First-principles data

1. In2CoSn (P63/mmc): r2SCAN meta-GGA mean density of states in a window of roughly ±0.2 eV centred on EF 0.446 states/eV per atom, electron spin polarization in an energy window around EF 4.43 %, largest atomic spin magnetic moment 1.327 μ_B
2. Pb5Te2I6 (C2/m): DFT-LDA direction-averaged hole mass mh (harmonic mean) 1.217 m0
3. ordered Sn2CTe0.5Se0.5 (P-6m2): HSE06 hybrid DFT ΔHf 0.7 eV atom⁻¹
4. HfPd (P4/nmm): DFT (PBEsol) volume per atom 18 Å³/atom